Simulation summary

the gas-phase dissociation GaH3(py)⁺ → GaH3 + pyridine⁺, py: pyridine | ωB97M-V//ωB97X-D3(BJ) (remark: not checked against measurements) | D(0 K): 1.58 eV
clean W(110) surface, octylphosphonic acid adsorbed, simulation cell cross-section 1.48 nm² | r²SCAN+rVV10 (remark: crowded by its periodic images) | closest approach of the molecule's O to any surface W atom: 2.09 Å | maximum O-H bond elongation upon adsorption: 4 % | total Bader charge of the adsorbed molecule: -0.16 e
non-crystalline Ga-Zn oxide of metal composition Ga:Zn = 1:2, O atom (bonded to 2 Ga and 2 Zn; 3.41 Å from the defect) at an O vacancy (charge +2; the missing O was bonded to 1 Ga and 2 Zn; nearest metals Zn at 2.5 Å, Zn at 2.5 Å, Ga at 2.9 Å, Ga at 3.1 Å and Ga at 3.4 Å) | r2SCAN (remark: not checked against measurements; a learned potential made the glass; includes a lasting rearrangement of the glass; without the cell's charged background, about 0.2 eV higher per unit of positive charge; with the core hole its sign may differ) | O 1s BE shift (initial state only) vs. mean O BE of the defect-free film: 0.21 eV | initial-state O 1s core-level binding energy shift relative to the same atom in the defect-free structure: -0.08 eV
Ru(0001) with a terrace Cl coverage of 6.0 nm⁻², etch step *RuO3 + *Cl → RuO3Cl(g) (the Ru is an adatom, and takes Cl from the terrace), 1.01 nm^2 surface supercell | RPBE//r²SCAN+rVV10 (remark: not checked against measurements; a higher saddle may lie on the way; the saddle may be that of another motion) | reaction barrier: 0.68 eV
MoO(OH)* + H* → MoO* + H2O* on the Si-terminated (10-11) surface of hexagonal MoSi2 | RPBE//rev-vdW-DF2 (remark: this method puts whole depositions too far uphill) | reaction energy with each species adsorbed separately: 1.24 eV
clean Mo(110) surface, reaction MoO2Cl2 → MoO2Cl2* (between the inhibitors) at a full inhibitor layer of butanal (bound by butanal → C4H7O* + ½ H2; 5.9 per nm²), A = 1.54 nm², P = 10 Pa | transition-state theory on r²SCAN+rVV10 (remark: not checked against measurements; from a constrained structure, not a true saddle; the adsorbed precursor is ionized, so this holds only at about one per cell; the top may be a constrained point on the way into the layer; with estimated vibrations) | Arrhenius activation energy of the surface reaction starting from the adsorbed state at 400 °C: 1.23 eV | log10(A / s⁻¹) for the reaction from the adsorbed state at 400 °C: 11.8 | log10 of the forward rate constant from the adsorbed state (s⁻¹) at 400 °C: 2.6
substrate-free ZrO2 film 6 cation layers thick, cut parallel to the (100) plane of the monoclinic P21/c crystal, -1.5% equibiaxial strain, adsorbate-free | r²SCAN+rVV10 (remark: the same calculation in HSE06 missed its lab check; the k-mesh can miss a band edge) | IP (bulk VBM, average of both sides): 7.72 eV
Y2O3(111) (bixbyite, clean surface), O atom (in C2H3O2; bonded to C, and to Y of the surface) of reacted acetic acid (split into C2H3O2 (on Y) and H (on O)), θ = 0.52 nm⁻² | r²SCAN+rVV10 (remark: other products may be lower) | O-C bond distance: 1.25 Å | O–Y(surf) bond length: 2.37 Å | height above the topmost non-hydrogen atom of the adsorbate-free surface: 1.1 Å
Mo(CO)2⁻ + Br dissociation channel of electron attachment to an isolated MoBr(CO)2 molecule | PBE0-D3(BJ)//ωB97X-D3(BJ) (remark: not checked against measurements; a ground state's spin is unsure) | thermochemical onset at 0 K: 2.47 eV
amorphous SiO2 surface with OH at an areal density of 4.1 nm⁻², Si atom (in Cl3Si; bonded to 3 Cl, and to O of the surface) of the adsorbed product of the step O-H* + Si(nPr)Cl3 → O-SiCl3* + C3H8, θ = 0.69 nm⁻² | r²SCAN on r²SCAN+rVV10 geometries (remark: one small patch, and a learned potential made the glass; the surface is metastable, as it has a lower form; the product may have lower forms) | ground-state Bader charge of Si: 3.00 e | net Bader charge of the core-ionized silicon atom, core-hole charge included: 2.68 e | increase in the adsorbate's Bader electron population with the core hole (an overestimate of the charge transfer): 0.22
gas-phase reaction InMe2(CF3) → InMe2 + CF3 | ωB97M(2)//PBE0-D3(BJ) (remark: not checked against measurements) | bond strength as the dissociation enthalpy at T = 298 K: 276.0 kJ/mol
Al on B's site beside a vacancy of N in free-standing monolayer h-BN | HSE06 (remark: such sites, shapes and spins missed their lab check) | total spin magnetisation (q = +1): 0.0 μ_B | d_min(Al–N) in charge state +1: 1.74 Å | total spin magnetisation (q = 0): 1 μ_B | d_min(Al–N) in charge state 0: 1.79 Å | net atomic charge of Al from Bader analysis, charge state 0: 2.28 e | total spin magnetisation (q = -1): 0.0 μ_B